Computed values

PBE predicts that the (110) surface of ZrTi2N3 in I4/mmm (8.7 Å film) has an E_vac − E_F of 2.20 eV.
EAM (force field) predicts that a monoclinic MoTi(110) slab in C2/m, monoclinic (9.8 Å film) has a specific surface energy of 2.02 J/m^2.
PET-OMat-S (machine-learned potential) gives In3Al2Sb5 in Imm2 a volume per atom of 33.8 Å³/atom.
PBE+D3(BJ) gives a neutral Se vacancy (site 2 of 4) in WMoS2Se2 in P3m1 (36-atom cell) an average outward movement of the atoms coordinating the defect site of -0.080 Å and a maximum host-atom displacement Δr_max of 0.090 Å.
SevenNet-l3i5 (machine-learned potential) predicts that a neutral aluminum-on-indium antisite defect in tetragonal Al2InSc3Sb6 in P4mm, tetragonal (48-atom cell, from the pure elements) has an E_f of -0.14 eV.
PBE predicts that neutral interstitial boron in cubic Co3W in Pm-3m, cubic (32-atom cell) has a maximum host-atom displacement Δr_max of 0.117 Å.
PBE predicts that rock-salt BaTe in Fm-3m has a computed band gap of 2.19 eV.
r2SCAN predicts that the (110) surface of PtNiCuAl3 in P4mm (8.4 Å film) has a computed band gap of 0.00 eV.